Computed values

At the DFT-HSE06 level, substitutional Gd on the C site (GdC) in 3C-SiC (F-43m, no. 216) shows a distance from the Gd atom to its nearest neighbour, C (charge +1) of 2.46 Å, a displacement of the Gd atom from the lattice site (charge +1) of 0.90 Å, a distance from the Gd atom to its nearest neighbour, C (charge 0) of 2.46 Å and a displacement of the Gd atom from the lattice site (charge 0) of 0.88 Å.